Computed values

Formula, Space group, System, Functional, Remark, Result
MgS3Zn2, P31m, "P_{S} (next to 4 Zn), site fraction 1/18", r2SCAN meta-GGA, -, a 6.695 Å; c lattice constant 6.368 Å; average bond length at the dopant site (4 nearest neighbors) 2.340 Å; volumetric strain based on volume per atom 0.215 %
B2 AlIr, -, "Co_{Al}, site fraction 1/16", PET-OMat-S (machine-learned potential), -, substitutional energy 2.07 eV
PdPt3Si4Zr2, P-4m2, "neutral Si_{i}, vs. pure elements, 40 atoms/cell", PET-MAD-S 1.6 (machine-learned potential), -, formation energy 3.25 eV
Heusler AlNi2Sc, -, "Zn_{Ni}, site fraction 1/16", DFT-LDA, doubtful: it includes the strain energy of another functional's geometry, substitutional energy 0.59 eV
(0 0 1) CuPt2 surface, I4/mmm, d_slab = 11.2 Å, r2SCAN meta-GGA, -, work function φ 5.73 eV
ordered Mg0.5Zn0.5Se, Pmc21, -, r2SCAN meta-GGA, -, a 4.099 Å; cell length b 7.135 Å; c lattice constant 6.709 Å
BiGaS2, P-1, -, r2SCAN meta-GGA, doubtful, density of states within about 0.4 eV of the Fermi energy 0.113 states/eV per atom
(1 1 0) InIrMgZr surface, F-43m, d_slab = 6.9 Å, SCAN+rVV10, -, work function φ 4.02 eV
(10-10) MnNi5 surface, P-62m, d_slab = 7.4 Å, r2SCAN meta-GGA, -, calculated energy gap 0.00 eV
TaW5, C2/m, -, DFT (PBEsol), -, lowest zone-centre optic mode frequency (negative when imaginary) 135.8 1/cm
Hf2RhNiCu2Al2, P-4m2, "Ru substituting for Rh, 1 in 4", r2SCAN+rVV10+SOC, -, density of states within about 0.4 eV of the Fermi energy 0.495 states/eV per atom
Al2As3In, Cc, "Pb_{Al} (site 1 of 2), site fraction 1/12", DFT-LDA, doubtful: it includes the strain energy of another functional's geometry, substitutional energy 1.94 eV